At the transition-state theory on optB88-vdW//r2SCAN+rVV10 level, dicobalt hexacarbonyl tert-butylacetylene adsorbed on a full inhibitor layer of (dimethylamino)trimethylsilane (bound by SiMe3(NMe2) + H* → SiC3H9* + C2H7N; 0.7 per nm²) on amorphous SiO<sub>2</sub> with a methylated surface, used as a model of SiOCH, having 2.8 Si-CH<sub>3</sub> and 1.4 OH per square nanometer (1.45 nm² cell) (remark: not checked against measurements; one patch of a glass that a learned potential made; the slab may have a lower form; with estimated vibrations) shows an Arrhenius activation energy for molecular desorption (250 °C) of 0.93 eV, a log10[k<sub>des</sub>,mol (s⁻¹)] at 150 °C of 7.8, a log10[k<sub>des</sub>,mol (s⁻¹)] at 250 °C of 9.9 and a log10[k<sub>des</sub>,mol (s⁻¹)] at 350 °C of 11.4. At the transition-state theory on rev-vdW-DF2//r2SCAN+rVV10 level, bis(ethylcyclopentadienyl)ruthenium adsorbed on a full inhibitor layer of benzoic acid (bound by PhCOOH → C7H5O2* + ½ H2; 1.9 per nm²), less one molecule per cell, on bare Ru(0001) (1.57 nm² cell) (remark: not checked against measurements; the inhibitors move aside, over an unknown barrier; with estimated vibrations) shows an Arrhenius activation energy for molecular desorption (250 °C) of 2.38 eV, a log10[k<sub>des</sub>,mol (s⁻¹)] at 150 °C of -9.9, a log10[k<sub>des</sub>,mol (s⁻¹)] at 250 °C of -4.5 and a log10[k<sub>des</sub>,mol (s⁻¹)] at 350 °C of -0.8. According to transition-state theory on optB88-vdW//r2SCAN+rVV10, MoO2Cl2 adsorbed on a full inhibitor layer of (dimethylamino)dimethyl(octyl)silane (bound by SiMe2(nOct)(NMe2) → SiC12H28N* + ½ H2; 2.6 per nm²) on clean Mo(110) (1.54 nm² cell) (remark: not checked against measurements; the adsorbed precursor is ionized, so this holds only at about one per cell; with estimated vibrations) has an Arrhenius activation energy for molecular desorption (400 °C) of 1.31 eV, a log10[k<sub>des</sub>,mol (s⁻¹)] at 250 °C of 3.7, a log10[k<sub>des</sub>,mol (s⁻¹)] at 400 °C of 6.6 and a log10[k<sub>des</sub>,mol (s⁻¹)] at 550 °C of 8.4. According to transition-state theory on ωB97M-V//r2SCAN+rVV10, dicobalt hexacarbonyl tert-butylacetylene adsorbed on a-Si<sub>3</sub>N<sub>4</sub> slab terminated by NH<sub>2</sub> (4.3 nm⁻²) and NH (4.3 nm⁻²) (1.16 nm² cell) (remark: not checked against measurements; a lower, reacted state exists; its electronic state is in doubt; one patch of a glass that a learned potential made; the slab has a lower form) has an Arrhenius activation energy for molecular desorption (250 °C) of 0.91 eV, a log10[k<sub>des</sub>,mol (s⁻¹)] at 150 °C of 7.9, a log10[k<sub>des</sub>,mol (s⁻¹)] at 250 °C of 10.0, a log10[k<sub>des</sub>,mol (s⁻¹)] at 350 °C of 11.4 and a log10[k<sub>des</sub>,mol (s⁻¹)] at 450 °C of 12.4. At the transition-state theory on optB88-vdW//r2SCAN+rVV10 level, H2O adsorbed on a full inhibitor layer of 1,3-dimethylimidazol-2-ylidene (bound by IMe → C5H7N2* + ½ H2; 3.4 per nm²) on bare Cu(111) (1.48 nm² cell) (remark: r2SCAN+rVV10 missed its lab check on layers' densities and losses) shows an Arrhenius activation energy for molecular desorption (250 °C) of 0.37 eV, a log10[k<sub>des</sub>,mol (s⁻¹)] at 150 °C of 10.4, a log10[k<sub>des</sub>,mol (s⁻¹)] at 250 °C of 11.3, a log10[k<sub>des</sub>,mol (s⁻¹)] at 350 °C of 11.9 and a log10[k<sub>des</sub>,mol (s⁻¹)] at 450 °C of 12.2. According to transition-state theory on r2SCAN+rVV10, HfCl4 adsorbed on a full inhibitor layer of butylphosphonic acid (bound by BuPO3H2 → PC4H10O3* + ½ H2; 5.2 per nm²), less one molecule per cell, on distorted cubic TaN(100), bare (1.54 nm² cell) (remark: not checked against measurements; the adsorbed precursor has a lower state, perhaps behind a barrier; the ideal slab's distortion is peculiar to this cell; the reference layer relaxed to a lower form; with estimated vibrations) has an Arrhenius activation energy for molecular desorption (250 °C) of 0.40 eV, a log10(A<sub>des</sub> / s⁻¹) for molecular desorption at 250 °C of 16.5, a log10[k<sub>des</sub>,mol (s⁻¹)] at 150 °C of 11.6 and a log10[k<sub>des</sub>,mol (s⁻¹)] at 250 °C of 12.6. According to transition-state theory on rev-vdW-DF2//r2SCAN+rVV10, tricarbonyl(trimethylenemethane)ruthenium adsorbed on a full inhibitor layer of aniline (bound by aniline → C6H6N* + ½ H2; 3.0 per nm²) on clean Rh(111) (0.99 nm² cell) (remark: not checked against measurements; its electronic state is in doubt; r2SCAN+rVV10's magnetism here may be an artefact; with estimated vibrations) has an Arrhenius activation energy for molecular desorption (250 °C) of 0.54 eV, a log10[k<sub>des</sub>,mol (s⁻¹)] at 150 °C of 11.1 and a log10[k<sub>des</sub>,mol (s⁻¹)] at 250 °C of 12.4. According to transition-state theory on optB88-vdW//r2SCAN+rVV10, tricarbonyl(trimethylenemethane)ruthenium adsorbed on a full inhibitor layer of butanethiol (bound by BuSH → C4H9S* + H*; 2.5 per nm²), less one molecule per cell, on pristine TiC(100) (1.21 nm² cell) (remark: not checked against measurements; with estimated vibrations) has an Arrhenius activation energy for molecular desorption (250 °C) of 1.45 eV, a log10[k<sub>des</sub>,mol (s⁻¹)] at 150 °C of 2.7, a log10[k<sub>des</sub>,mol (s⁻¹)] at 250 °C of 6.0 and a log10[k<sub>des</sub>,mol (s⁻¹)] at 350 °C of 8.2. At the transition-state theory on rev-vdW-DF2//r2SCAN+rVV10 level, (1-ethyl-1,4-cyclohexadiene)(ethylbenzene)ruthenium adsorbed on amorphous InGaZnO4 with 6.9 OH per nm² (1.16 nm² cell) (remark: not checked against measurements; crowded by its periodic images; one patch of a glass that a learned potential made; the slab has a lower form) shows an Arrhenius activation energy for molecular desorption (250 °C) of 0.91 eV, a log10[k<sub>des</sub>,mol (s⁻¹)] at 150 °C of 7.6, a log10[k<sub>des</sub>,mol (s⁻¹)] at 250 °C of 9.7, a log10[k<sub>des</sub>,mol (s⁻¹)] at 350 °C of 11.1 and a log10[k<sub>des</sub>,mol (s⁻¹)] at 450 °C of 12.1. At the transition-state theory on ωB97M-V//r2SCAN+rVV10 level, tris(methylcyclopentadienyl)yttrium adsorbed on a full inhibitor layer of (dimethylamino)trimethylsilane (bound by SiMe3(NMe2) + H* → SiC3H9* + C2H7N; 2.5 per nm²), less one molecule per cell, on OH-terminated amorphous HfO<sub>2</sub> (6.7 OH nm⁻²) (1.19 nm² cell) (remark: not checked against measurements; one patch of a glass that a learned potential made; with estimated vibrations) shows an Arrhenius activation energy for molecular desorption (250 °C) of 1.19 eV, a log10[k<sub>des</sub>,mol (s⁻¹)] at 150 °C of 4.0, a log10[k<sub>des</sub>,mol (s⁻¹)] at 250 °C of 6.8 and a log10[k<sub>des</sub>,mol (s⁻¹)] at 350 °C of 8.6. At the transition-state theory on HSE06-D3(BJ)//r2SCAN+rVV10 level, tetrakis(dimethylamido)hafnium adsorbed on a full inhibitor layer of (dimethylamino)trimethylsilane (bound by SiMe3(NMe2) + H* → SiC3H9* + C2H7N; 3.4 per nm²), less one molecule per cell, on Si(100)-(2×1), with one OH and one H on each dimer, and every OH on the same side of the row (1.18 nm² cell) (remark: not checked against measurements; with estimated vibrations) shows an Arrhenius activation energy for molecular desorption (250 °C) of 0.78 eV, a log10[k<sub>des</sub>,mol (s⁻¹)] at 150 °C of 9.8, a log10[k<sub>des</sub>,mol (s⁻¹)] at 250 °C of 11.6 and a log10[k<sub>des</sub>,mol (s⁻¹)] at 350 °C of 12.8. At the transition-state theory on rev-vdW-DF2//r2SCAN+rVV10 level, Mo(CO)6 adsorbed on a full inhibitor layer of 2,2,6,6-tetramethyl-3,5-heptanedione (enol) (bound by Hthd → C11H19O2* + ½ H2; 1.7 per nm²), less one molecule per cell, on pristine TiN(100) (1.78 nm² cell) (remark: not checked against measurements; its electronic state is in doubt; with estimated vibrations) shows an Arrhenius activation energy for molecular desorption (250 °C) of 1.07 eV, a log10[k<sub>des</sub>,mol (s⁻¹)] at 150 °C of 6.1, a log10[k<sub>des</sub>,mol (s⁻¹)] at 250 °C of 8.6 and a log10[k<sub>des</sub>,mol (s⁻¹)] at 350 °C of 10.2. According to transition-state theory on HSE06-D3(BJ)//r2SCAN+rVV10, MoCl5 adsorbed on a full inhibitor layer of phenylphosphonic acid (bound by PhPO3H2 + OH* → PC6H6O3* + H2O; 3.6 per nm²), less one molecule per cell, on OH-terminated amorphous Al<sub>2</sub>O<sub>3</sub> (7.2 OH nm⁻²) (1.11 nm² cell) (remark: not checked against measurements; one patch of a glass that a learned potential made; the reference layer relaxed to a lower form; the slab has a lower form; with estimated vibrations) has an Arrhenius activation energy for molecular desorption (400 °C) of 1.25 eV, a log10[k<sub>des</sub>,mol (s⁻¹)] at 250 °C of 7.2, a log10[k<sub>des</sub>,mol (s⁻¹)] at 400 °C of 9.9 and a log10[k<sub>des</sub>,mol (s⁻¹)] at 550 °C of 11.6. At the transition-state theory on rev-vdW-DF2//r2SCAN+rVV10 level, HfCl4 adsorbed on a full inhibitor layer of aniline (bound by aniline → C6H6N* + ½ H2; 2.7 per nm²), less one molecule per cell, on clean W(110) (1.48 nm² cell) (remark: not checked against measurements; with estimated vibrations) shows an Arrhenius activation energy for molecular desorption (250 °C) of 2.25 eV, a log10[k<sub>des</sub>,mol (s⁻¹)] at 150 °C of -8.5, a log10[k<sub>des</sub>,mol (s⁻¹)] at 250 °C of -3.4 and a log10[k<sub>des</sub>,mol (s⁻¹)] at 350 °C of 0.1. At the transition-state theory on HSE06-D3(BJ)//r2SCAN+rVV10 level, bis(ethylcyclopentadienyl)ruthenium adsorbed on a full inhibitor layer of 3-hexyne (bound by hexyne + H* → C6H11*; 2.7 per nm²) on amorphous MoO3 with 4.1 OH per nm² (a model of molybdenum's native oxide) (1.46 nm² cell) (remark: not checked against measurements; one patch of a glass that a learned potential made; with estimated vibrations) shows an Arrhenius activation energy for molecular desorption (250 °C) of 0.57 eV, a log10[k<sub>des</sub>,mol (s⁻¹)] at 150 °C of 11.4 and a log10[k<sub>des</sub>,mol (s⁻¹)] at 250 °C of 12.7. According to transition-state theory on r2SCAN+rVV10, tricarbonyl(trimethylenemethane)ruthenium adsorbed on a full inhibitor layer of pyridine (bound by pyridine → pyridine*; 1.9 per nm²), less one molecule per cell, on disordered RuO<sub>2</sub> layer on Ru(0001), with 3.8 OH per nm² (a model of ruthenium's native oxide) (1.57 nm² cell) (remark: not checked against measurements; one patch of a glass that a learned potential made; with estimated vibrations) has an Arrhenius activation energy for molecular desorption (250 °C) of 1.28 eV, a log10(A<sub>des</sub> / s⁻¹) for molecular desorption at 250 °C of 18.2, a log10[k<sub>des</sub>,mol (s⁻¹)] at 150 °C of 2.9, a log10[k<sub>des</sub>,mol (s⁻¹)] at 250 °C of 5.9 and a log10[k<sub>des</sub>,mol (s⁻¹)] at 350 °C of 7.8.